We ran DFT (r2SCAN) on Hf1 Pd1 Rh1 Zn1 (I-4m2) and found that its average Bader volume per Hf atom is 12.5 Å^3, its average Bader volume per Rh atom is 18.8 Å^3, its average Bader volume per Pd atom is 18.0 Å^3 and its average Bader volume per Zn atom is 12.6 Å^3.
When Pd5 Rh1 Se12 (C2/m) is calculated with r2SCAN+rVV10, the average Bader volume per Pd atom is 15.5 Å^3, the average Bader volume per Rh atom is 15.3 Å^3 and the average Bader volume per Se atom is 23.4 Å^3.
We ran DFT (r2SCAN) on As12 La1 Mn4 (Im-3) and found that its average Bader volume per La atom is 21.1 Å^3, its average Bader volume per Mn atom is 11.6 Å^3 and its average Bader volume per As atom is 21.6 Å^3.
We ran r2SCAN+U+rVV10 on As1 Cu3 F12 Tl2 (R-3m) and found that its average Bader volume per Tl atom is 33.3 Å^3, its average Bader volume per Cu atom is 10.7 Å^3, its average Bader volume per As atom is 5.0 Å^3 and its average Bader volume per F atom is 14.2 Å^3.
We ran r2SCAN+rVV10 on C13H11Cl2N3O3 (P21) and found that its average Bader volume per C atom is 9.3 Å^3, its average Bader volume per H atom is 4.6 Å^3, its average Bader volume per O atom is 18.3 Å^3, its average Bader volume per N atom is 13.4 Å^3 and its average Bader volume per Cl atom is 28.3 Å^3.
When Au5 Ba16 Pt3 (Cm) is calculated with DFT (r2SCAN), the average Bader volume per Ba atom is 46.9 Å^3, the average Bader volume per Pt atom is 46.1 Å^3 and the average Bader volume per Au atom is 52.3 Å^3.
We ran DFT (r2SCAN) on Ni2 Rh1 Te4 (P-1) and found that its average Bader volume per Ni atom is 13.6 Å^3, its average Bader volume per Rh atom is 18.0 Å^3 and its average Bader volume per Te atom is 26.6 Å^3.
We ran DFT (r2SCAN) on Hf2 Ir1 (Fd-3m) and found that its average Bader volume per Hf atom is 15.9 Å^3 and its average Bader volume per Ir atom is 27.1 Å^3.
We ran DFT (r2SCAN) on Ag9 Al2 Ga1 (P4/mmm) and found that its average Bader volume per Ag atom is 17.9 Å^3, its average Bader volume per Ga atom is 15.6 Å^3 and its average Bader volume per Al atom is 11.9 Å^3.
When Al2 La1 Mg9 (I41/amd) is calculated with DFT (r2SCAN), the average Bader volume per La atom is 30.7 Å^3, the average Bader volume per Mg atom is 12.4 Å^3 and the average Bader volume per Al atom is 58.0 Å^3.
We ran r2SCAN+rVV10 on Bi3 La1 Y2 (Immm) and found that its average Bader volume per La atom is 24.1 Å^3, its average Bader volume per Y atom is 18.0 Å^3 and its average Bader volume per Bi atom is 45.8 Å^3.
When C21H14O5 (P-1) is calculated with r2SCAN+rVV10, the average Bader volume per C atom is 9.1 Å^3, the average Bader volume per H atom is 6.2 Å^3 and the average Bader volume per O atom is 15.4 Å^3.